With HSE06, we obtain for an Al vacancy defect paired with a Zr dopant on an Al site in aluminum nitride AlN (charge 0, spin 1, about Cs symmetry, nucleus: N with 4 Al at 1.88 to 1.90 Å, 2.91 Å from the atom with the most spin, mean of 2 alike) a ¹⁴N principal hyperfine coupling constant (smallest in magnitude) of 0.90 MHz, a principal component of A(¹⁴N) with the second-largest magnitude of 0.91 MHz, a largest-magnitude principal component of the nitrogen-14 hyperfine interaction of 3.83 MHz and a part of the ¹⁴N hyperfine constant a_iso due to core-electron spin polarization of -0.87 MHz.